Q: What does HSE06 give for InBP₂ (P4̄m2) ((001) biaxial strain, ε∥ = +3%, ε⊥ = 0)?
A: The calculated minimum direct band gap is 1.145 eV.

Experiment gives BeO (P63mc) a formation enthalpy of -599 kJ/mol (298 K).
Q: What does PBEsol give for BeO (F4̄3m)?
A: The formation enthalpy is -2.84 eV/atom.

Q: What does BLYP give for ZnMnSe₂ (P3m1)?
A: The maximum atom-resolved spin moment is 4.298 μB.

Task: estimate the rSCAN result for Cd₄MgO₅ (R3m) (remark: doubtful: it includes the strain energy of another functional's geometry).
Answer: formation enthalpy -1.48 eV/atom

Task: estimate the PBEsol result for Ge₂SiN₄ (I4̄2d) (+1% (001) biaxial strain) (remark: doubtful).
Answer: reciprocal of the direction-averaged inverse hole effective mass 1.452 m₀

Task: estimate the PBEsol result for Fe2Co2BC (Pm) (-1.5% uniaxial strain along [100]).
Answer: maximum distance from C to its first-shell neighbors 1.919 Å and strain averaged over the two transverse directions 0.646 %

Q: What does r2SCAN give for CuAu-ordered Ga2SbAs (P-4m2)?
A: The K0 is 61 GPa.

Task: estimate the PBEsol result for NiAs-type PtSb (P6₃/mmc) (remark: without LO-TO splitting).
Answer: highest Γ-point phonon frequency 188 cm⁻¹

Task: estimate the PBEsol result for ZrS₂ (P2₁/c) (+1.6% (010) biaxial strain).
Answer: reciprocal of the direction-averaged inverse hole effective mass 0.542 m₀, strain energy 2.448 meV atom⁻¹ and average in-plane normal stress (+ tensile, − compressive) 1.495 GPa

Task: estimate the PBEsol result for Sn₂AgSb₂ (P3̄m1) (at a pressure of 2 GPa).
Answer: average DOS within approximately ±0.2 eV of the Fermi level 0.500 states/eV per atom

Task: estimate the PBE result for WS₃ (P6/mmm).
Answer: K0 72 GPa

Q: What does SevenNet-l3i5 (machine-learned potential) give for CoPdGeSi (P4mm) (remark: doubtful: it relaxed to a cell whose proportions differ from the given one's by over 8%)?
A: The lowest ω_opt(Γ) (< 0 if imaginary) is 86.01 cm⁻¹.